{"compound": "bare MgO(100)", "system": "Cl atom (bonded to 3 F, and to O of the surface) of intact adsorbed ClF3, coverage 0.71 per nm²", "method": "r²SCAN+rVV10", "remark": "at best metastable, as a reacted form is lower", "shortest bond length Cl-F [Å]": 1.76, "longest bond length Cl-F [Å]": 1.86, "bond length Cl-O (to the surface) [Å]": 1.94, "height above the adsorbate-free surface's top heavy atom [Å]": 2.1}